{"formula": "trigonal Mg₂Ga₂S₅", "sg": "No. 164", "xc": "r2SCAN+D3(BJ)", "calculated E_gap [eV]": 1.9}
{"formula": "FeCo2Pt", "sg": "P4mm", "case": "neutral Fe vacancy, 32-atom cell", "xc": "PBEsol", "D(E) averaged from about 0.4 eV below to about 0.4 eV above E_F [states/eV per atom]": 1.046, "spin polarization around the Fermi energy [%]": -48.99, "net μ_spin per cell [μB]": 48.52, "maximum local spin moment [μB]": 2.813}